Simulation summary

According to r2SCAN, Ga$_{5}$Rh (I4/mcm) has an energy of formation of -0.3 eV/atom.

According to r2SCAN+rVV10, C$_{12}$H$_{12}$CoN$_{10}$O$_{2}$S$_{2}$ (P2$_{1}$/c) has a site moments (Co) of 2.58 μB.

According to r2SCAN, Ti$_{6}$Sr$_{2}$O$_{11}$N$_{2}$ (Cm) has an energy above hull of 38 meV/atom, a cohesive energy of 6.53 eV/atom and a density of 4.25 g/cm³.

At the HSE06 level, NpCu$_{2}$CeO$_{2}$Se$_{2}$ (P4mm) shows a calculated band gap of 1.9 eV.

At the r2SCAN+rVV10 level, Bi$_{4}$InCa$_{2}$ (I4/mmm) shows an absorption of a small sphere in water (400 to 700 nm) of 20 μm²/μm³ and an absorption of a small sphere in water (700 to 1350 nm) of 3.1 μm²/μm³.

At the r2SCAN+U level, Mn$_{3}$OF$_{8}$ (Cc) shows a field gradient Vzz (O) of -11.9 ×10²¹ V/m², a field gradient's asymmetry (O) of 0.83, a quadrupole coupling size (O) of 7.34 MHz and a highest NQR line (O) of 2.00 MHz.

At the HSE06 level, CoHC$_{5}$O$_{4}$ (C2/m) shows a calculated least direct gap of 2.92 eV.

According to r2SCAN, RhFe$_{2}$O (P3m1) has a mean Bader charge (Fe) of 0.90 e, a mean Bader charge (Rh) of -0.58 e and a mean Bader charge (O) of -1.22 e.

According to r2SCAN, Pd$_{3}$NiTi$_{3}$As$_{4}$ (Pm) has an electrons per atom (filled shells, As 4s) of 1.6, a band centre from the Fermi level (filled shells, As 4s) of -12.13 eV, an electrons per atom (filled shells, As 4p) of 3.8 and a band centre from the Fermi level (filled shells, As 4p) of -4.26 eV.

According to r2SCAN+rVV10, Y$_{6}$Sb$_{3}$As$_{2}$Te (C2/m) has a mean Bader charge (Y) of 1.76 e, a mean Bader charge (Sb) of -1.76 e, a mean Bader charge (As) of -1.91 e and a mean Bader charge (Te) of -1.43 e.

At the r2SCAN+U level, MoVKF$_{6}$ (P312) shows a distance to the next valence band of its spin of 0.00 eV and a distance to the valence top of the other spin of 1.98 eV.

According to r2SCAN, Ga$_{6}$Mg (P4/nbm) has a unscreened plasma energy of free electrons of 5.68 eV, a least unscreened plasma energy over polarisations of 4.74 eV, a lowest plasmon of 13.65 eV, a plasmonic quality −ε1/ε2 at 633 nm of 0.56, a sunlight absorbed by an opaque piece of 24 % and a daylight through a 10 nm film of 7 %.

According to r2SCAN, GaPd$_{6}$Ba$_{2}$As (R$\bar{3}$m) has a nearest neighbours (Pd–As) of 2.45 Å, a nearest neighbours (Pd–Ga) of 2.50 Å and a nearest neighbours (Ba–Pd) of 3.29 Å.

According to r2SCAN, CaPt2SnSi (P4/nmm) has a unscreened plasma energy of free electrons of 5.06 eV, a least unscreened plasma energy over polarisations of 3.42 eV, a lowest plasmon of 14.57 eV, a plasmonic quality −ε1/ε2 at 633 nm of 0.66, a sunlight absorbed by an opaque piece of 36 % and a daylight through a 10 nm film of 33 %.

At the r2SCAN+rVV10 level, RbCuPaTe3 (Cmcm) shows an energy of formation of -1.0 eV/atom.

According to HSE06, NaLiHgSe₂ (C2/m) has a calculated least direct gap of 1.47 eV, a calculated band gap with spin-orbit coupling of 1.42 eV and a calculated least direct gap with spin-orbit coupling of 1.42 eV.

At the HSE06 level, IrCuS$_{4}$ (P2$_{1}$/c) shows a calculated band gap with spin-orbit coupling of 0.00 eV.

At the r2SCAN level, Ta$_{4}$C$_{3}$N (Pm$\bar{3}$m) shows a colour CIELAB (L*) of 91, a colour CIELAB (a*) of -4, a colour CIELAB (b*) of 24 and a colour CIELAB (C*) of 25.

According to r2SCAN, HfZr4Zn5 (P4/mmm) has a nearest neighbours (Hf–Zn) of 2.84 Å and a nearest neighbours (Zr–Zn) of 2.87 Å.

At the r2SCAN+rVV10 level, InF (Aem2) shows a mean Bader charge (In) of 0.83 e and a mean Bader charge (F) of -0.83 e.

At the r2SCAN+rVV10 level, the 119Sn Mössbauer spectrum of CsSnSe3 (P-1) shows an isomer shift against CaSnO3 or SnO2 (Sn) of 1.47 mm/s, a quadrupole splitting (Sn) of 0.53 mm/s, a field gradient Vzz (Sn) of -6.05 ×10²¹ V/m² and a field gradient's asymmetry (Sn) of 0.62.

According to r2SCAN, SrTeO4 (C2/c) has a field gradient Vzz (Sr) of -10.7 ×10²¹ V/m², a field gradient's asymmetry (Sr) of 0.33, a quadrupole coupling size (Sr) of 78.6 MHz, a highest NQR line (Sr) of 13.0 MHz, a field gradient Vzz (Te) of -9.54 ×10²¹ V/m² and a field gradient's asymmetry (Te) of 0.58.

At the r2SCAN level, AuPdCa$_{4}$ (C2/c) shows a mean Bader basin volume (Ca) of 19.0 Å³, a mean Bader basin volume (Pd) of 43.0 Å³ and a mean Bader basin volume (Au) of 57.3 Å³.

At the r2SCAN level, PtRhLaAs$_{2}$ (P4/nmm) shows a states at the Fermi level of 0.30 per eV per atom.